{"compound": "Si(110), with one H on each top Si atom", "system": "etch step (*Si)(*SiH)Si(OH)2 + H2O(g) + NH3(g) → (*Si)Si(OH)3 + *SiH2 + NH3(g) (H2O breaking the Si-Si chain bond, with NH3 as the proton's relay; once the site has reacted with 1 H2O), 1.25 nm² cell", "method": "r2SCAN+rVV10", "remark": "other bonds change too", "ΔZPE of reaction (isolated reactants to isolated products) [eV]": 0.03}
{"compound": "Si0.5Ge0.5(100)-(2×1), with one H on each dimer atom", "system": "etch step (*Ge)GeH3 + *Ge-H → *Ge + *Ge + GeH4(g) (GeH4 leaving, with a neighbour's H; once the site has reacted with 2 H2), 1.22 nm² cell", "method": "r2SCAN+rVV10", "remark": "may include the relief of strain in an etched pit; one random arrangement of the alloy", "ZPVE correction to the reaction energy with the products desorbed and separated [eV]": -0.06}
{"compound": "β-Si3N4(0001) with surface group densities of 6.0 nm⁻² for NH2 and 6.0 nm⁻² for NH", "system": "etch step (*N)2(*NH)Si(SH) + HCl(g) → (*N)2(*NH)SiCl + H2S(g) (HCl replacing SH), 1.50 nm² cell", "method": "r2SCAN+rVV10", "ΔZPE of reaction (isolated reactants to isolated products) [eV]": 0.00}
{"compound": "hydroxylated monoclinic HfO2(-111), with 2.3 terminal OH and 2.3 bridging OH per nm²", "system": "reaction O-BCl2* + H2O → O-BCl(OH)* + HCl (co-reactant's ligand exchange; following O-H* + BCl3 → O-BCl2* + HCl; the grafted B is bonded to two O of the surface), 1.31 nm² cell", "method": "r2SCAN+rVV10", "remark": "other bonds change too; the reference surface relaxed to a lower form", "ΔZPE (separated reactants → separated products) [eV]": -0.01}
{"compound": "fluorine-terminated germanium (111) with one Ge-F bond per top-layer atom", "system": "etch step (*Ge)2GeF2 + H(g) → (*Ge)GeHF2 + *Ge• (H• breaking the Ge-Ge back bond; once the site has reacted with 1 F2), 1.25 nm² cell", "method": "r2SCAN+rVV10", "remark": "an adsorbed atom starts beneath the surface", "ΔZPE_rxn (separated reactants → product) [eV]": 0.19}